First-principles data

crystal; symmetry; system; theory; result
monoclinic hafnium oxide; P21/c; Si_Hf–Sn_Hf pair, charge +1, spin 1/2, about C1 symmetry, nucleus: Hf with 7 O at 2.04 to 2.21 Å, 2.18 Å from the atom with the most spin; HSE06; "net spin on the atom (in its Voronoi cell) -0.012 electrons; net s spin on the atom (in its PAW sphere) -0.001 electrons; net p spin on the atom (in its PAW sphere) -0.001 electrons; net d spin on the atom (in its PAW sphere) -0.010 electrons"
4H-SiC; P63mc; Be on Si's site, 4H polytype, charge 0, spin 1, on the hexagonal site of Si, about Cs symmetry, nucleus: C with 4 Si at 1.88 to 1.90 Å, 3.01 Å from the atom with the most spin, mean of 2 alike; r2SCAN on HSE06 geometries; net spin on the atom (in its Voronoi cell) 0.051 electrons